rev-vdW-DF2 run on *MoF5 + *SiH3 → *MoF4 + *SiH3F on Si-terminated Mo3Si(110) finished: length of the breaking Mo-F bond in the transition state = 2.70 angstrom, transition-state F–Si distance for the bond being formed = 2.06 angstrom, magnitude of the imaginary frequency at the transition state in the rigid-slab approximation = 231 1/cm, q_ads(TS), net Bader charge = -2.26 e, ZPE(TS) − ZPE(reactant state) = 0.00 eV